PW6B95-D3(BJ)//ωB97X-D3(BJ) gives the reactant complex of the gas-phase ligand exchange Ti(N(CH3)2)4 + AlI3 → Ti(N(CH3)2)3I + Al(N(CH3)2)I2 (singlet) (remark: not checked against measurements) an enthalpy at 298 K relative to the separated reactants of -184.7 kJ/mol.
HSE06+D3(BJ) gives V_O near the interface of amorphous Al2O3 deposited on monolayer WSe2 (2.5 Å into the amorphous Al2O3 from interface 2, at a site bonded to 3 Al) (remark: one site in one model; this method missed its lab check) an isotropic Al-27 hyperfine coupling of the atom with the most spin (charge state +1) of 549.5 MHz.